{"formula": "tetragonal BeNH", "sg": "No. 129", "case": "temperature: 300, carriers: electrons, doping: 19", "xc": "r²SCAN", "1/τ_POP (electrons, pure crystal, 300 K) [per ps]": 2.6, "ε_∞ used in AMSET": 3.2}